Within PBEsol+D3, B_Si (site 4 of 4) in SiO2 (#1) (1 of 8 replaced) is found to have a net spin moment of the cell of 1 μB and a largest spin moment on one atom of 0.277 μB.